F trapped at a vacancy in Co (P63/mmc) (ferromagnetic, vacancies in equilibrium, under 1 bar each of HF and H2, if no compound forms) was studied in PBEsol on rescaled RPBE geometries (remark: not checked against measurements), where its log₁₀ solubility of F (F/host atomic ratio) at 100 °C equals -53.0, its log₁₀ solubility of F (F/host atomic ratio) at 400 °C equals -30.9 and its log₁₀ solubility of F (F/host atomic ratio) at 800 °C equals -20.6. The F–vacancy complex in Re (#194) (vacancies in thermal equilibrium, HF and H2 partial pressures of 1 bar each, neglecting compound formation) was studied in RPBE on rescaled r2SCAN geometries (remark: not checked against measurements), where its log₁₀ solubility of F (F/host atomic ratio) at 100 °C equals -67.1, its log₁₀ solubility of F (F/host atomic ratio) at 400 °C equals -39.2 and its log₁₀ solubility of F (F/host atomic ratio) at 800 °C equals -26.1.